Simulation summary

| crystal | symmetry | method | result |
|---|---|---|---|
| ZnInAlSe<sub>4</sub> | I-4, no. 82 | r²SCAN+rVV10 and r²SCAN | effective e<sub>33</sub> along the optimum direction 0.20 C/m²; longitudinal piezoelectric d constant maximised over direction 3.0 pC/N; highest shear-mode piezoelectric charge coefficient 5.2 pC/N; unsigned hydrostatic piezo coefficient d<sub>h</sub> 0.0 pC/N; max. longitudinal piezo voltage constant g 35.7 mV m/N; maximum thickness-mode electromechanical coupling coefficient k_t² 0.5 % |
| CdZnO<sub>2</sub> | Cmc2<sub>1</sub>, no. 36 | DFT-r2SCAN | effective e<sub>33</sub> along the optimum direction 1.03 C/m²; longitudinal piezoelectric d constant maximised over direction 10.7 pC/N; highest shear-mode piezoelectric charge coefficient 20.2 pC/N; unsigned hydrostatic piezo coefficient d<sub>h</sub> 1.2 pC/N; max. longitudinal piezo voltage constant g 83.9 mV m/N; maximum thickness-mode electromechanical coupling coefficient k_t² 4.6 % |
| BaSn2O3 | C2 | DFT-r2SCAN | effective e<sub>33</sub> along the optimum direction 0.50 C/m²; unsigned hydrostatic piezo coefficient d<sub>h</sub> 4.7 pC/N; max. longitudinal piezo voltage constant g 132 mV m/N; maximum thickness-mode electromechanical coupling coefficient k_t² 3.2 %; maximum clamped-film piezoelectric constant e<sub>31</sub>,f 0.41 C/m²; largest energy harvesting figure of merit e<sub>31</sub>,f²/ε 1.4 GPa |
| BiFe<sub>2</sub>ScO<sub>6</sub> | R3, no. 146 | r²SCAN+U and HSE06 | effective e<sub>33</sub> along the optimum direction 1.92 C/m²; longitudinal piezoelectric d constant maximised over direction 8.1 pC/N; highest shear-mode piezoelectric charge coefficient 12.0 pC/N; unsigned hydrostatic piezo coefficient d<sub>h</sub> 10.7 pC/N; max. longitudinal piezo voltage constant g 33.2 mV m/N; maximum thickness-mode electromechanical coupling coefficient k_t² 7.5 % |
| Zn2Sn2Sb3P | C2 | r²SCAN+rVV10 and r²SCAN | effective e<sub>33</sub> along the optimum direction 0.16 C/m²; longitudinal piezoelectric d constant maximised over direction 1.8 pC/N; highest shear-mode piezoelectric charge coefficient 2.8 pC/N; unsigned hydrostatic piezo coefficient d<sub>h</sub> 1.2 pC/N; max. longitudinal piezo voltage constant g 10.9 mV m/N; maximum thickness-mode electromechanical coupling coefficient k_t² 0.2 % |
| Rb<sub>6</sub>HgS<sub>4</sub> | P6<sub>3</sub>mc, no. 186 | r²SCAN+rVV10 and r²SCAN | effective e<sub>33</sub> along the optimum direction 0.39 C/m²; longitudinal piezoelectric d constant maximised over direction 29.3 pC/N; highest shear-mode piezoelectric charge coefficient 31.7 pC/N; unsigned hydrostatic piezo coefficient d<sub>h</sub> 7.5 pC/N; max. longitudinal piezo voltage constant g 352 mV m/N; maximum thickness-mode electromechanical coupling coefficient k_t² 7.8 % |
| Cd<sub>4</sub>Te<sub>3</sub>Se | R3m, no. 160 | r²SCAN+rVV10 and r²SCAN | effective e<sub>33</sub> along the optimum direction 0.16 C/m²; longitudinal piezoelectric d constant maximised over direction 3.6 pC/N; highest shear-mode piezoelectric charge coefficient 5.8 pC/N; unsigned hydrostatic piezo coefficient d<sub>h</sub> 0.5 pC/N; max. longitudinal piezo voltage constant g 38.6 mV m/N; maximum thickness-mode electromechanical coupling coefficient k_t² 0.4 % |
| Al3O3(PO4) | R3m | DFT-r2SCAN | effective e<sub>33</sub> along the optimum direction 0.95 C/m²; longitudinal piezoelectric d constant maximised over direction 4.0 pC/N; highest shear-mode piezoelectric charge coefficient 7.2 pC/N; unsigned hydrostatic piezo coefficient d<sub>h</sub> 2.1 pC/N; max. longitudinal piezo voltage constant g 59.1 mV m/N; maximum thickness-mode electromechanical coupling coefficient k_t² 4.2 % |